With GGA-PBE, we obtain for W2TeO9 (space group Imma, no. 74) (Imma site ordering, fraction of unlike pairs = 44%) a formation energy per atom of -1.7 eV atom⁻¹.